crystal & symmetry & system & functional & work function Φ [eV] \\
\hline
MoP & P-6m2 & (11-20) surface, 4.8 Å film & DFT (r2SCAN) & 4.82 \\